Computed values

Formula	Space group	Case	Method	Theoretical smallest direct gap [eV]	measured
wurtzite CdSe	P63mc	(10-10) surface, 15.2 Å film	HSE06+D3(BJ)	1.880	bulk CdSe (P63mc): band gap = 1.74 eV (300 K)